{"formula": "trigonal Sm2Rh11", "sg": "P-3m1, trigonal", "xc": "DFT-PBE", "heat of formation [eV/atom]": -0.2}
{"formula": "KCoF4", "sg": "Cm", "xc": "DFT-r2SCAN", "ρ [g/cm³]": 3.50, "E_hull (compound itself excluded from the hull) [meV atom⁻¹]": 61, "cohesive energy per atom [eV/atom]": 4.01}